DFT results

When an O atom (bonded to 1 Ga and 2 Zn; 2.83 Å from the defect) at interstitial H (charge -1; as a hydroxyl; nearest metals Zn at 2.5 Å, Zn at 2.5 Å, Zn at 3.2 Å, Ga at 3.6 Å and In at 3.6 Å) in a-InGaZnO4 at a low density of 4.75 g/cm³ is calculated with r²SCAN (remark: not checked against measurements; a learned potential made the glass; metals trap two of the electrons, and in HSE06 such forms are almost never as stable as charge +1; without the cell's charged background, about 0.2 eV higher per unit of positive charge; with the core hole its sign may differ), the O 1s binding energy shift in the initial-state approximation, relative to the O mean in the pristine film is -0.43 eV and the O 1s binding energy shift in the initial-state approximation, relative to the same atom without the defect is -0.22 eV.

We ran r²SCAN on an O atom (bonded to 2 In and 1 Zn; 2.73 Å from the defect) at an O vacancy holding two H (charge 0; as two H on metals; the missing O was bonded to 2 In and 2 Zn; nearest metals Zn at 1.9 Å, In at 2.2 Å, Zn at 2.5 Å, In at 2.5 Å and Zn at 3.0 Å) in In-Ga-Zn oxide (amorphous, 3:1:1 metal atomic ratio) (remark: not checked against measurements; a learned potential made the glass; with the core hole its sign may differ) and found that its O 1s binding energy shift in the initial-state approximation, relative to the O mean in the pristine film is -0.44 eV and its O 1s binding energy shift in the initial-state approximation, relative to the same atom without the defect is 0.10 eV.

We ran r²SCAN on an O atom (bonded to 2 In, 1 Ga and 1 Zn; to 1 In, 1 Ga and 1 Zn without the defect; 2.61 Å from the defect) at an O vacancy holding two H (charge 0; as two H on metals; the missing O was bonded to 3 In and 1 Zn; nearest metals Zn at 2.1 Å, In at 2.2 Å, In at 2.3 Å, In at 2.5 Å and Zn at 3.1 Å) in In-Ga-Zn oxide (amorphous, 4:2:3 metal atomic ratio) (remark: not checked against measurements; a learned potential made the glass; with the core hole its sign may differ) and found that its O 1s binding energy shift in the initial-state approximation, relative to the O mean in the pristine film is -0.12 eV and its O 1s binding energy shift in the initial-state approximation, relative to the same atom without the defect is 0.23 eV.

We ran r²SCAN on an O atom (bonded to 1 In, 2 Ga and 1 Zn; 3.44 Å from the defect) at an O vacancy holding one H (charge -1; as H on metal; the missing O was bonded to 1 Ga and 2 Zn; nearest metals Zn at 1.6 Å, Ga at 1.6 Å, Zn at 2.2 Å, Zn at 2.6 Å and In at 3.3 Å) in In-Ga-Zn oxide (amorphous, 2:1:1 metal atomic ratio) (remark: not checked against measurements; a learned potential made the glass; the structure isn't a minimum in HSE06; it may ionize in a larger cell; metals trap two of the electrons, and in HSE06 such forms are almost never as stable as charge +1; without the cell's charged background, about 0.2 eV higher per unit of positive charge; with the core hole its sign may differ) and found that its O 1s binding energy shift in the initial-state approximation, relative to the O mean in the pristine film is 0.06 eV and its O 1s binding energy shift in the initial-state approximation, relative to the same atom without the defect is -0.12 eV.